[SevenNet-0 (machine-learned potential)] In₃Na₅O₄ [C2/m, no. 12]: lowest zone-centre optic mode frequency (negative when imaginary) = -131.5 cm⁻¹
[PET-OMat-S (machine-learned potential)] ZnSnPAs [Pmm2], -1% uniaxial strain along [010]: lowest zone-centre optic mode frequency (negative when imaginary) = 67.42 cm⁻¹
[GGA-PBEsol] ScNbAs2 [P-6m2]: lowest zone-centre optic mode frequency (negative when imaginary) = 103.6 cm⁻¹
[r2SCAN meta-GGA] Cd2SSe [P-6m2]: lowest zone-centre optic mode frequency (negative when imaginary) = 57.09 cm⁻¹
[PET-MAD-S 1.6 (machine-learned potential)] ordered Cd₀.₅Zn₀.₅O [P4̄m2, no. 115], uniaxial strain ∥ [100]: +1.5%, transverse dimensions constant: lowest zone-centre optic mode frequency (negative when imaginary) = 102.8 cm⁻¹
[GGA-PBE] InGaAsBi [Pmm2, no. 25] (remark: doubtful: differences from other cells or methods may come from unequal k-meshes, smearings or other settings): lowest zone-centre optic mode frequency (negative when imaginary) = 30.77 cm⁻¹
[GGA-PBE] HfAg3 [Pm-3m]: lowest zone-centre optic mode frequency (negative when imaginary) = 73.51 cm⁻¹
[DFT-LDA] ordered HgS₀.₅Se₀.₅ [P3m1, no. 156], +2.4% isotropic strain within the (0001) plane: lowest zone-centre optic mode frequency (negative when imaginary) = 20.26 cm⁻¹
[PET-OMAD-S+D3(BJ) (machine-learned potential)] rhombohedral Bi2Se3 [R-3m]: lowest zone-centre optic mode frequency (negative when imaginary) = 46.20 cm⁻¹
[r2SCAN meta-GGA] WMo₂ [P3̄m1, no. 164], +0.5% isotropic strain within the (0001) plane: lowest zone-centre optic mode frequency (negative when imaginary) = 179.0 cm⁻¹
[MACE-MPA-0 (machine-learned potential)] AsSbSeTe₂, 2D sheet, biaxially strained in plane by +6%: lowest zone-centre optic mode frequency (negative when imaginary) = -42.81 cm⁻¹
[CHGNet 0.3.0 (machine-learned potential)] WHf2SiO8 [P2]: lowest zone-centre optic mode frequency (negative when imaginary) = 78.62 cm⁻¹
[PET-OMat-S (machine-learned potential)] NaCaAsO₄ [Pnma, no. 62], +1.5% isotropic strain within the (001) plane: lowest zone-centre optic mode frequency (negative when imaginary) = 76.47 cm⁻¹
[GGA-PBEsol] CuAu-ordered Ga2PAs [P-4m2], -1% biaxial strain in the (001) plane: lowest zone-centre optic mode frequency (negative when imaginary) = 82.44 cm⁻¹
[GGA-PBEsol] MnZnTe₂ [P3̄m1, no. 164] (remark: not the ground state): lowest zone-centre optic mode frequency (negative when imaginary) = 83.11 cm⁻¹
[MACE-MPA-0 (machine-learned potential)] ordered Mg₀.₅Zn₀.₅O [Cm, no. 8], external pressure of 6 GPa: lowest zone-centre optic mode frequency (negative when imaginary) = 106.1 cm⁻¹
[GFN1-xTB (tight binding)] wurtzite indium(III) arsenide, under biaxial strain of +3% in the (0001) plane, other dimensions fixed: lowest zone-centre optic mode frequency (negative when imaginary) = 28.29 cm⁻¹
[r2SCAN+rVV10] MoB₂ (molybdenum diboride) [P6₃/mmc, no. 194]: lowest zone-centre optic mode frequency (negative when imaginary) = 120.1 cm⁻¹
[PET-OMat-S (machine-learned potential)] ordered Sn₀.₇₅Si₀.₂₅C [P4̄3m, no. 215]: lowest zone-centre optic mode frequency (negative when imaginary) = 139.9 cm⁻¹
[DFT-LDA] RbAgF₃ [Pm3̄m, no. 221], -0.5% uniaxial strain parallel to [111]: lowest zone-centre optic mode frequency (negative when imaginary) = 74.68 cm⁻¹
[revPBE] InN (indium(III) nitride): lowest zone-centre optic mode frequency (negative when imaginary) = 78.72 cm⁻¹
[PBE+D3(BJ)] gamma-GaSe [R3m], -2% biaxial strain in the (0001) plane: lowest zone-centre optic mode frequency (negative when imaginary) = 54.92 cm⁻¹
[GGA-PBE] marcasite-type ruthenium diarsenide, +2% isotropic strain within the (001) plane: lowest zone-centre optic mode frequency (negative when imaginary) = 120.8 cm⁻¹
[GGA-PBEsol] ordered In₀.₇₅Ga₀.₂₅Se₀.₇₅S₀.₂₅, 2D sheet: lowest zone-centre optic mode frequency (negative when imaginary) = 41.43 cm⁻¹
[PET-OMat-S (machine-learned potential)] LiRhO₂ [Fd3̄m, no. 227]: lowest zone-centre optic mode frequency (negative when imaginary) = 111.5 cm⁻¹
[PET-MAD-S 1.6 (machine-learned potential)] InScO₃ [P6₃/mmc, no. 194]: lowest zone-centre optic mode frequency (negative when imaginary) = 71.55 cm⁻¹
[GGA-PBE] ordered Cd₀.₅Zn₀.₅Cl₂, 2D sheet, biaxially strained in plane by +3.6% (remark: doubtful): lowest zone-centre optic mode frequency (negative when imaginary) = 38.92 cm⁻¹
[GGA-PBEsol] B2 AuZn [Pm-3m], -2% biaxial strain in the (001) plane: lowest zone-centre optic mode frequency (negative when imaginary) = 140.1 cm⁻¹
[PET-OMat-S (machine-learned potential)] ordered In₀.₅Al₀.₅As₀.₅P₀.₅ [Pmm2, no. 25]: lowest zone-centre optic mode frequency (negative when imaginary) = 79.15 cm⁻¹
[PET-MAD-S 1.6 (machine-learned potential)] cubic perovskite BTO, under biaxial strain of -2.4% in the (001) plane, other dimensions fixed: lowest zone-centre optic mode frequency (negative when imaginary) = -184.7 cm⁻¹
[SevenNet-l3i5 (machine-learned potential)] ordered Ba₀.₅Sr₀.₅NbO₃ [P4/mmm, no. 123]: lowest zone-centre optic mode frequency (negative when imaginary) = 58.82 cm⁻¹
[GGA-PBEsol] Ba2Ag2PSb [P-6m2]: lowest zone-centre optic mode frequency (negative when imaginary) = 54.97 cm⁻¹